Ga2 Sn1 Te1 (space group I-42d, #122), temperature: 800
functional: PET-MAD
max(α_a, α_b, α_c) − min(α_a, α_b, α_c) for 300–800 K (MD, universal ML potential): 0.3 10⁻⁶/K